M-phase (P21/c) ZrO₂ (001) film with 6 layers of metal ions and vacuum on both sides, 2×1 cell, bare, 1 La_Zr + 1 H_i per 54 Å² cell, dopants in the outermost cation layer; LDA on r2SCAN+rVV10 geometries (remark: not checked against measurements); doping reaction energy (reactants: H₂O and hexagonal La₂O₃, by-product: monoclinic ZrO₂) -2.173 eV per La; vacuum-level step change ΔΔE_vac (doped minus undoped, dopant side minus opposite side) -0.99 eV
free-standing (001) slab of antipolar orthorhombic (Pbca) Hf₀.₅Zr₀.₅O₂ with 6 cation layers, indexed on a 10.0 × 5.2 × 5.1 Å cell, Hf and Zr in alternate planes, bare, doped with 1 La for Hf and 1 interstitial H per 53 Å² cell, dopants in the outermost cation layer; r2SCAN+rVV10 (remark: not checked against measurements; includes a lasting rearrangement of the host); doping reaction energy (reactants: H₂O and hexagonal La₂O₃, by-product: monoclinic HfO₂) -2.514 eV per La; vacuum-level step change ΔΔE_vac (doped minus undoped, dopant side minus opposite side) -0.47 eV